RPBE-D3//r2SCAN+rVV10 predicts that NH₃ adsorbed on β-Si₃N₄(0001) bearing 6.0 Si–H bonds and 6.0 NH groups per nm² (0.67 intact molecules per nm²) (remark: not checked against measurements) has a ΔE_ads (negative means binding) of -0.36 eV.

ωB97M-V//ωB97X-D3(BJ) gives the F⁻ + HfH⁺ ion-pair channel of gas-phase HfHF under electron impact (remark: not checked against measurements; spin-contaminated) a thermochemical threshold E_th(0 K) of 10.19 eV.

DFT-LDA predicts that Si-substituted ZrO₂ with the tetragonal P42/nmc structure and an Si cation fraction of 6.25% (-2% biaxial strain relative to the polar phase's (111) plane, lowest-energy orientation for this phase, one Zr₃₀Si₂O₆₄ SQS cell) (remark: not checked against measurements) has a shortest pseudocubic lattice parameter of 5.003 Å, an intermediate edge length of the pseudocubic cell of 5.004 Å and a longest pseudocubic lattice parameter of 5.158 Å.

transition-state theory on ωB97M-V//r2SCAN+rVV10 predicts that bis(cyclopentadienyl)dimethylhafnium adsorbed on a-TiO₂ with a surface OH coverage of 4.1 per nm² (lateral cell area: 1.46 nm²) (remark: not checked against measurements; one patch of a glass that a learned potential made) has an Arrhenius activation energy of molecular desorption at 250 °C of 1.09 eV, a log10 of the first-order rate constant for molecular desorption in s⁻¹ at 150 °C of 5.1, a log10 of the first-order rate constant for molecular desorption in s⁻¹ at 250 °C of 7.6, a log10 of the first-order rate constant for molecular desorption in s⁻¹ at 350 °C of 9.3 and a log10 of the first-order rate constant for molecular desorption in s⁻¹ at 450 °C of 10.4.